bilayer of α-In2Se3-type In2S3 (fourfold side up) on α-In2Se3-type In2S3 (fourfold side down) in AbBcA AcBbA stacking, under a normal load of 1 GPa, stacking sequence read from the bottom, uppercase = anion by rev-vdW-DF2 (remark: not checked against measurements; a layer's own planes slip at some shifts, so it may keep its form only by symmetry) => energy (enthalpy) relative to AbBcA BaCcB stacking 162.55 meV per unit cell, d$_{int}$ (distance between the layers' facing atomic planes) 3.505 Å